DFT results

phonons alone in PBEsol, at 300 K run on LuAg4In [#216] finished: electron mean free path at room temperature = 21.4 nm
r2SCAN meta-GGA run on MgIn2Te4 [#82] finished: net magnetic moment μ = 0.00 μ_B/atom